## double perovskite Ba₂ScSbO₆, La_{Ba}, at the allowed chemical potentials that minimize its formation energy
r2SCAN with HSE06 band edges results
remark: further charges may be stable
defect formation energy at mid-gap: 0.00 eV

## SrCaIrGa [R3m], 193Ir Mössbauer parameters
r2SCAN+rVV10 results
quadrupole splitting ΔE_Q of Ir: 2.22 mm/s
principal component of the electric field gradient at the iridium site: 14.4 ×10²¹ V/m²
quadrupole asymmetry parameter for iridium: 0.00

## Cu2Sb-type manganese aluminum germanide [P4/nmm]
r2SCAN + spin-orbit coupling results
Mn orbital moment for magnetization along the c axis: 0.020 Bohr magnetons
orbital moment of Mn for a-axis magnetisation: 0.019 Bohr magnetons

## α-aluminium oxide [R-3c], Na_{Al}
DD-RSH-CAM results
remark: further charges may be stable; this method failed its lab check on such levels
acceptor level (0/-) above E_v: 2.70 eV

## TiMn₂B₄ [Immm]
r2SCAN + spin-orbit coupling results
orbital moment of Ti for a-axis magnetisation: -0.010 Bohr magnetons
orbital moment of Mn for a-axis magnetisation: 0.016 Bohr magnetons
μ_orb of Mn (spins ∥ b): 0.018 Bohr magnetons

## CaPt₂Al₅ [Immm]
DFT (r2SCAN) results
principal component of the electric field gradient at the platinum site: 5.81 ×10²¹ V/m²
quadrupole asymmetry parameter for platinum: 0.03

## Co₂Ni₉Ir [P4/mmm], 193Ir Mössbauer parameters
DFT (r2SCAN) results
quadrupole splitting ΔE_Q of Ir: -0.51 mm/s
principal component of the electric field gradient at the iridium site: -3.29 ×10²¹ V/m²
quadrupole asymmetry parameter for iridium: 0.00

## Sc2Ir6C [Fm-3m]
DFT (r2SCAN) results
principal component of the electric field gradient at the iridium site: -3.57 ×10²¹ V/m²
quadrupole asymmetry parameter for iridium: 0.00
magnitude of C_Q(Ir): 70.4 MHz
frequency of the uppermost Ir NQR line: 35.2 MHz

## Ni5Pd2Pt2 [C2/m]
DFT (r2SCAN) results
quadrupole asymmetry parameter for palladium: 0.65
principal component of the electric field gradient at the platinum site: 0.70 ×10²¹ V/m²
quadrupole asymmetry parameter for platinum: 0.50

## Rb₂VCl₄F [P4/mmm]
r2SCAN+U+rVV10 results
velocity of the slowest spin waves: 0.85 km/s

## Mn3Pd12Sb [P4/mmm]
r2SCAN + spin-orbit coupling results
anisotropy constant K: -0.11 MJ/m³
MAE: -0.055 meV per magnetic atom

## Hf₂IrCu [P2₁/m]
DFT (r2SCAN) results
principal component of the electric field gradient at the iridium site: 29.2 ×10²¹ V/m²
quadrupole asymmetry parameter for iridium: 0.28
magnitude of C_Q(Ir): 577 MHz
frequency of the uppermost Ir NQR line: 292 MHz

## Nb4Au [Fmmm], 197Au Mössbauer spectrum
DFT (r2SCAN) results
quadrupole splitting ΔE_Q of Au: -1.92 mm/s
principal component of the electric field gradient at the gold site: -16.3 ×10²¹ V/m²
quadrupole asymmetry parameter for gold: 0.84

## wurtz-stannite AgCd₂GaS₄, Mn_{Ga}, at the allowed chemical potentials that minimize its formation energy
r2SCAN with HSE06 band edges results
defect formation energy at mid-gap: 0.58 eV

## cubic lead selenide (110) on a rhombohedral lanthanum aluminate (11-20) substrate
r2SCAN+rVV10 with HSE06 band edges results
remark: this method missed its lab check
CBM of PbSe relative to LaAlO₃: -2.40 eV

## Ca3Al2 [P42/mnm]
DFT (r2SCAN) results
bulk resistivity times mean free path along the axis where the product is largest: 83.9 ×10⁻¹⁶ Ω m²

## HfCuAu [P4/mmm], 197Au Mössbauer spectrum
DFT (r2SCAN) results
quadrupole splitting ΔE_Q of Au: 0.28 mm/s
principal component of the electric field gradient at the gold site: 2.61 ×10²¹ V/m²
quadrupole asymmetry parameter for gold: 0.00

## film of pyrochlore bismuth iridate (100) on eulytine-type bismuth germanate (100)
r2SCAN+rVV10 with HSE06 band edges results
remark: this method failed a lab check: a barrier's change between two metals on one substrate
n-type barrier height: 1.35 eV

## Mg₄CdS₅ [P3m1]
DFT (r2SCAN) results
electron effective mass including polaronic renormalisation: 0.51 m_0

## CdPtGeO5 [C2/c], Al on Ge's site, in equilibrium with the phases into which the crystal would decompose
r2SCAN with HSE06 band edges results
defect formation energy ΔH_D,q (q = 0, E_F = E_V): 1.23 eV
defect formation energy ΔH_D,q (q = -1, E_F = E_V): 1.39 eV

## ScRhSi₂ [Pnma], CB electrons
r2SCAN + spin-orbit coupling results
remark: The undoped crystal's own electrons and holes change the coefficient by 10 μV/K or more up to 10²¹ per cm³ at 300 K, up to 10²¹ at 600 K and up to 10²¹ at 900 K, and the second set's often at heavier doping and lower temperature too. Those values, of which some even have their sign reversed, hang on the overlap, and on giving electrons and holes the same relaxation time. HSE06 gives these bands no gap
Seebeck coefficient α for a doping density of 1e+20/cm³ at 300 K: 3 μV/K
Seebeck coefficient α for a doping density of 1e+21/cm³ at 300 K: 8 μV/K

## ScZrNi₁₀ [Pmmm]
r2SCAN + spin-orbit coupling results
Zr orbital moment for magnetization along the c axis: -0.006 Bohr magnetons

## BaMgIrO₆ [P312]
DFT (r2SCAN) results
principal component of the electric field gradient at the iridium site: -35.5 ×10²¹ V/m²
quadrupole asymmetry parameter for iridium: 0.13
magnitude of C_Q(Ir): 700 MHz
frequency of the uppermost Ir NQR line: 351 MHz

## BaMo₆Te₃S₃ [P-6]
r2SCAN+rVV10 results
quadrupole asymmetry parameter for sulfur: 0.54